1. solid Ti2(C10H15N)2(NMe2)4 (C10H15N has SMILES [N-2]C12CC3CC(CC(C3)C1)C2), molecular crystal, space group P21/c, 2 formula units per primitive cell: rev-vdW-DF2 Ti-N bond length (avg.) 1.928 Å, mean bridged Ti-Ti distance 2.807 Å, shortest H···H contact between neighboring molecules 2.19 Å, shortest intermolecular C···H distance 2.89 Å, shortest C···C contact between neighboring molecules 3.62 Å